Calculated properties

Calculations on NH₂ on Mo(110) with preadsorbed ethylbenzene (1.1 molecules/nm²) (1.75 nm² cell, PhEt: ethylbenzene) with r2SCAN+rVV10//rev-vdW-DF2 (remark: the same calculation in rev-vdW-DF2 missed its lab check on clean surfaces; the clean surface's cell may differ in width) yield a ΔE_ads relative to the clean surface (positive = weaker adsorption) of 0.04 eV.

Calculations on H adatom on Ru(0001) precovered with 15.7 Si atoms per nm² (supercell area of 1.59 nm²) with optB88-vdW//rev-vdW-DF2 (remark: the same calculation in rev-vdW-DF2 missed its lab check on clean surfaces; the search may have missed a lower arrangement of the layer; the clean surface's cell may differ in width) yield a ΔE_ads relative to the clean surface (positive = weaker adsorption) of 0.20 eV.

Calculations on Rh(CH2CHCHCH2)Cp adsorbed on Rh(211) precovered with 11.2 H per nm² (supercell area of 1.78 nm²) with RPBE//rev-vdW-DF2 (remark: the same calculation in rev-vdW-DF2 missed its lab check on clean surfaces; it binds differently on the clean surface) yield a ΔE_ads relative to the clean surface (positive = weaker adsorption) of 1.21 eV.

Calculations on Ru(dmbd)(CO)3 adsorbed on Al-terminated RuAl(100) precovered with 4.3 C2H5 per nm² (1.61 nm² cell, dmbd: 2,3-dimethylbutadiene) with r2SCAN+rVV10//rev-vdW-DF2 (remark: the same calculation in rev-vdW-DF2 missed its lab check on clean surfaces; it binds differently on the clean surface) yield a ΔE_ads relative to the clean surface (positive = weaker adsorption) of 0.58 eV.

With r2SCAN+rVV10//rev-vdW-DF2, we obtain for atomic H adsorbed on Ir(211) precovered with 5.5 H per nm² (1.82 nm² cell) (remark: the same calculation in rev-vdW-DF2 missed its lab check on clean surfaces; the clean surface's cell may differ in width) a ΔE_ads relative to the clean surface (positive = weaker adsorption) of 0.33 eV.

With r2SCAN+rVV10//rev-vdW-DF2, we obtain for NiCp adsorbed on Al/Ni-terminated NiAl(110) precovered with 12.2 Al per nm² (supercell area of 1.64 nm²) (remark: the same calculation in rev-vdW-DF2 missed its lab check on clean surfaces; the clean surface's cell may differ in width; it binds differently on the clean surface) a ΔE_ads relative to the clean surface (positive = weaker adsorption) of -1.18 eV.

Calculations on MoOCl₄ adsorbed on the silicon-terminated (112) face of tetragonal MoSi₂ already covered with 7.3 hydrogen atoms per square nanometer (supercell area of 1.24 nm²) with RPBE//rev-vdW-DF2 (remark: the same calculation in rev-vdW-DF2 missed its lab check on clean surfaces; the layer rearranges into a higher form than its reference, and a lower one may exist; the surface itself rearranges; it may split as it lands) yield a ΔE_ads relative to the clean surface (positive = weaker adsorption) of 0.94 eV.